First-principles data

La2MgMnO6 [#148] / r2SCAN+U (remark: without LO-TO splitting) / top optical phonon: 720 cm-1
BaCuIn3 [#107] / r2SCAN meta-GGA / phonon-limited resistivity at 300 K: 15.0 μΩ cm
ordered CdSiAs0.5P1.5 [#5], n-type conduction / HSE06 with spin–orbit coupling / Seebeck coefficient at 900 K (doping 1e+18 per cm³): -559 μV/K / Seebeck coefficient at 900 K (doping 1e+19 per cm³): -365 μV/K / Seebeck coefficient at 900 K (doping 1e+20 per cm³): -201 μV/K / Seebeck coefficient at 900 K (doping 1e+21 per cm³): -95 μV/K
ZnAl2Te2Se2 [C2] / r2SCAN meta-GGA / band edge's slope at 300 K (valence edge at a fixed lattice): 0.32 meV/K / band edge's zero point shift (valence edge at a fixed lattice): 55 meV / band edge's shift at 300 K (valence edge at a fixed lattice): 124 meV